{"compound": "Zn4SeS3", "space_group": "P-43m", "system": "interstitial Cl, an ordered alloy", "method": "hybrid DFT (HSE06)", "remark": "a lower state may be missing; a further charge may be stable; this method missed its lab check", "lowest stable charge state [e]": -1}
{"compound": "amorphous In-Ga-Zn oxide (In:Ga:Zn = 1:2:1)", "system": "O atom (neighbours Ga at 1.84 Å (which has 3 O), Ga at 1.86 Å (4 O), Zn at 2.05 Å (5 O); 2.75 Å from the defect) at an O vacancy holding one H (charge 0; as H on metal; the missing O was bonded to 2 Ga and 1 Zn; nearest metals Ga at 1.7 Å, Ga at 1.9 Å, Zn at 2.6 Å, Ga at 3.0 Å and Ga at 3.2 Å)", "method": "HSE06 on r2SCAN geometries", "remark": "not checked against measurements; a learned potential made the glass; it may ionize in a larger cell; this form is never the stable one in HSE06", "contact hyperfine parameter for O-17 [MHz]": -39.9, "¹⁷O HFC tensor principal value of least magnitude [MHz]": -29.4, "principal ¹⁷O hyperfine coupling constant of intermediate magnitude [MHz]": -29.5, "¹⁷O hyperfine tensor eigenvalue of greatest magnitude [MHz]": -60.9}
{"compound": "HfZrO4 (HZO)", "space_group": "Pc", "system": "Ti_Hf, μ_tot(q = -1) = 1 μB, μ_tot(q = -2) = 2 μB", "method": "hybrid DFT (HSE06)", "mass-weighted displacement ΔQ between charge states -1 and -2 [amu^½ Å]": 1.41, "maximum displacement of any atom between the q = -1 and q = -2 geometries [angstrom]": 0.16}
{"compound": "the reaction Si3H8* → SiH3SiH2* + SiH3* on Si-terminated TaSi2(10-12) precovered with 15.7 F per nm²", "system": "1.53 nm² cell", "method": "harmonic transition-state theory on rev-vdW-DF2", "remark": "this method missed its lab check on clean surfaces' barriers; the surface itself rearranges; the layer rearranges into a lower form than its reference; an adsorbed state may be short-lived; it may split as it lands; the layer has a lower arrangement that the search missed; counts from the reactant's rearranged layer; the search may have missed a lower arrangement of the layer; may include a further rebuilding of the surface; no saddle, and the path may rise further", "log10 k_fwd (s⁻¹) at 200 °C": -12.9, "log10 k_fwd (s⁻¹) at 300 °C": -8.1, "log10 k_fwd (s⁻¹) at 400 °C": -4.7}